r2SCAN meta-GGA gives Al$_2$N$_3$Sc [I$\bar{4}$m2, no. 119] (ε_[001] = +1%, uniaxial) a mean transverse strain ε$_{trans}$ of -0.372 %.
r2SCAN meta-GGA gives CdCl$_6$Na$_2$Pb [R3, no. 146] (ε_[1$\bar{1}$00] = +1.5%, uniaxial) a mean transverse strain ε$_{trans}$ of -0.539 %.
r2SCAN meta-GGA predicts that MgSnP2 [I-42d] (+2.4% uniaxial strain along [110]) has a mean transverse strain ε$_{trans}$ of -0.738 %.
r2SCAN meta-GGA predicts that InSbSn [P6$_3$mc, no. 186] (ε_[0001] = +1.2%, uniaxial) has a mean transverse strain ε$_{trans}$ of -0.362 %.
r2SCAN meta-GGA predicts that Si$_7$Sn$_3$ [I$\bar{4}$m2, no. 119] (ε_[110] = +1.5%, uniaxial) has a mean transverse strain ε$_{trans}$ of -0.422 %.
r2SCAN+D3(BJ) gives HfSeTe [P3m1, no. 156] (ε_[11$\bar{2}$0] = +1.2%, uniaxial) a mean transverse strain ε$_{trans}$ of -0.229 %.
r2SCAN meta-GGA predicts that CoNi2Ga [P4/mmm] (-2% uniaxial strain along [001]) has a mean transverse strain ε$_{trans}$ of 0.822 %.
r2SCAN meta-GGA predicts that AlGa$_3$P$_2$Sb$_2$ [P3m1, no. 156] (ε_[11$\bar{2}$0] = -1%, uniaxial) has a mean transverse strain ε$_{trans}$ of 0.215 %.